Calculated properties

With r2SCAN+rVV10, we obtain for Li2ReCl6 in C2/m a volume per atom of 21.7 Å^3/atom.
Calculations on Eu2AuAs in Fm-3m with PBE yield a volume per atom of 25.9 Å^3/atom.